First-principles data

| compound | space group | system | functional | remark | formation enthalpy [eV] |
|---|---|---|---|---|---|
| Ba₂S₃ | No. 109 | point defect Vac_Ba⁰, Wyckoff 4a, (x, y, z) = (0, 0, 0.4), Ba-rich chemical potentials | r²SCAN+rVV10 | - | 6.4 |
| Y₆N₅ | No. 12 | point defect Vac_N⁰, 4h site at (0, 0.17, 0.5), N-rich conditions | DFT-r2SCAN | - | 4.3 |
| Sr₃P₁₄ | No. 14 | point defect Vac_P⁰, 4e (0.39, 0.68, 0.55), P-rich environment | DFT-r2SCAN | - | 1.4 |
| CaGa₂S₄ | No. 66 | point defect Vac_S⁰, 8l site at (0.23, 0.92, 0), under S-rich conditions | DFT-r2SCAN | - | 2.9 |
| L21 Pd₂HfAl | - | point defect Vac_Pd⁰, Pd-rich growth conditions | DFT-r2SCAN | - | 1.7 |
| Rb₃Mn₂Cl₇ | No. 139 | point defect Vac_Mn⁰, Mn-rich growth conditions | r²SCAN+U+rVV10 | - | 5.2 |
| Ir2S3 | Pbcn | neutral S vacancy, site 4c at 0 0.55 0.25, S-rich | DFT-r2SCAN | - | 3.1 |
| ThGe₂ | No. 63 | point defect Vac_Th⁰, Th-rich growth conditions | DFT-r2SCAN | - | 4.4 |
| BiMg2O2(PO4) | Cmcm | neutral Bi vacancy, Bi-rich | DFT-r2SCAN | - | 6.9 |
| CaFe₃Ti₄O₁₂ | No. 204 | point defect Vac_Ti⁰, Ti-rich growth conditions | r²SCAN+U | - | 7.7 |
| ZnS | P3m1 | neutral Zn vacancy, site 1c at 2/3 1/3 0.3, Zn-rich | DFT-r2SCAN | - | 4.7 |
| tetragonal Ba₂CoSi₂O₇ | - | point defect Vac_Co⁰, Co-rich growth conditions | r²SCAN+U | - | 4.8 |
| hexagonal Mn3Sn | P63/mmc | neutral Sn vacancy, Sn-rich | DFT-r2SCAN | ends as Mn on Sn's site beside a vacancy of Mn | 1.8 |
| monoclinic double perovskite Sr₂NiTeO₆ | - | point defect Vac_Ni⁰, Ni-rich growth conditions | r²SCAN+U | - | 5.2 |
| Ba₆Fe₂₅S₂₇ | No. 115 | point defect Vac_S⁰, Wyckoff position 2g (0, 0.5, 0.73), S-rich limit | DFT-r2SCAN | - | 3.0 |
| Y4C7 | P21/c | neutral Y vacancy, site 4e at 0.13 0.2 0.79, Y-rich | DFT-r2SCAN | - | 5.1 |